Calculated properties

We ran DFT-r2SCAN on Zr3PdPtAuZn3 in P-6 and found that its avg. Bader vol. (Zr) is 14.2 Å^3, its avg. Bader vol. (Pd) is 22.5 Å^3, its avg. Bader vol. (Pt) is 24.7 Å^3, its avg. Bader vol. (Au) is 23.2 Å^3 and its avg. Bader vol. (Zn) is 15.0 Å^3.

When SmZn₃P₃ in #194 is calculated with DFT-r2SCAN, the avg. Bader vol. (Sm) is 17.8 Å^3, the avg. Bader vol. (Zn) is 14.5 Å^3 and the avg. Bader vol. (P) is 25.6 Å^3.

We ran DFT-r2SCAN on LiScTl₂ in #123 and found that its main component V_zz of the EFG tensor at Li is 0.07 ×10²¹ V/m², its (V_xx − V_yy)/V_zz at the Li site is 0.00, its magnitude of C_Q(Li) is 0.064 MHz, its position of the highest-frequency peak in the lithium NQR spectrum is 0.032 MHz, its main component V_zz of the EFG tensor at Sc is -1.65 ×10²¹ V/m² and its (V_xx − V_yy)/V_zz at the Sc site is 0.00.

We ran DFT-r2SCAN on BaAu2In in P63/mmc and found that its density of states at the Fermi energy including spin-orbit interaction is 0.49 per eV per atom.

We ran DFT-HSE06 on GaBrF in P-1 and found that its calculated minimum direct band gap is 4.51 eV and its calculated fundamental gap including spin–orbit effects is 4.35 eV.

When Ba₄BiSbO in #107 is calculated with r²SCAN+rVV10, the m* of holes parallel to the (001) plane is 0.24 m_e and the effective hole mass along the crystallographic c axis is 2.4 m_e.

When ordered Ag₂Te₀.₇₅Se₀.₂₅ in #1 is calculated with DFT-r2SCAN, the elastic stiffness constant C45 is -1.8 GPa, the elastic stiffness constant C46 is 0.1 GPa and the elastic stiffness constant C56 is 0.4 GPa.

When FeCoSn4 in I422 is calculated with DFT-r2SCAN, the nearest-neighbour bond length d(Fe–Co) is 2.66 Å and the nearest-neighbour bond length d(Fe–Sn) is 2.79 Å.

We ran DFT-r2SCAN on CrNi₂Rh in #123 and found that its formation enthalpy is 0.0 eV/atom.

When Fr3ScS3 in C2/m is calculated with r²SCAN+rVV10, the Sc 3d electron count per atom (filled states) is 1.7, the S 3p electron count per atom (filled states) is 5.1 and the occupied S 3p band centre relative to the VBM is -0.88 eV.

When Au₅GaBi in #123 is calculated with DFT-r2SCAN, the d_NN(Au–Au) is 2.88 Å, the nearest-neighbour bond length d(Au–Ga) is 2.88 Å and the nearest-neighbour bond length d(Au–Bi) is 3.02 Å.

We ran r²SCAN with spin–orbit coupling on Na₃La₂AcSe₆ in #12 and found that its hole-band spin splitting is 0.00 meV, its valence-band linear Rashba/Dresselhaus spin-splitting coefficient is 0.00 eV Å, its conduction band spin-splitting energy is 0.00 meV and its conduction band spin splitting parameter α_c is 0.00 eV Å.

When AgMnIn₂Te₄ in #42 is calculated with r²SCAN+rVV10 (remark: metallic, and in good metals electrons carry most of the heat), the Pugh ratio (K/G) is 3.39, the longitudinal sound velocity is 2.89 km s⁻¹, the S-wave velocity V_S is 1.33 km s⁻¹, the mean acoustic wave velocity is 1.50 km s⁻¹, the Debye temperature is 138 K and the minimum lattice thermal conductivity is 0.30 W/m-K.

We ran DFT-r2SCAN on SrCa4Ag5 in P4/mmm and found that its atomic volume is 26 A^3/atom.

We ran DFT-r2SCAN on ScRuCuAl in #47 and found that its absorptive part of the interband relative permittivity at 3 eV is 13 and its absorptive part of the interband relative permittivity at 5 eV is 9.4.

When SrLaGa₃ in #63 is calculated with DFT-r2SCAN, the reflectance at 450 nm is 46 %, the reflectance at 550 nm is 48 %, the reflectance at 633 nm is 48 % and the reflectance at 650 nm is 48 %.